Simulation summary

| Compound | Case | Functional | d(H–Ga) at the TS (bond formed) [Å] | TS bond length of the C–H bond that is cleaved [Å] | TS bond length of the shorter of the two Ga–C bonds that are cleaved [Å] | Transition-state interatomic distance of the Ga–C bond broken in the reaction, larger of two values [Å] | Lower-bound estimate of the transition structure's imaginary frequency [cm^-1] |
|---|---|---|---|---|---|---|---|
| otherwise clean (110)-oriented GaAs surface | reaction Ga(C2H5)2* → GaC2H5* + H* + C2H4(g) (β-hydride elimination; the group's β H atom goes to a surface Ga atom that is three or more bonds from its site) at two bonded surface atoms (Ga-H and As-Ga(C2H5)2), surface supercell of 1.35 nm² | r2SCAN+rVV10 | 1.97 | 1.67 | 2.11 | 2.38 | 705 |